Calculated properties

HSE06 ΔSCF on r²SCAN+rVV10 geometries predicts that a surface Hf atom (bonded to 7 O; 1.5 Å below the adsorbate-free surface's top heavy atom) beside the adsorbed product of the step O-H* + SiMe3(NMe2) → O-SiMe3* + HNMe2 on hydroxylated monoclinic HfO2(-111), with 2.3 terminal OH and 2.3 bridging OH per nm² (coverage 0.76 per nm²) (remark: its lab check passed, but had no case like this; the product may have lower forms; less sure for a transition metal in a compound) has a binding energy offset of the hafnium 4f7/2 photoemission peak from the substrate's own peak of 0.34 eV.